{"compound": "In2Ga3Al3As8", "space_group": "P3m1, #156", "system": "P3m1 ordered phase, 0% dissimilar pairs", "method": "DFT-HSE06", "volume [Å³/atom]": 24.2}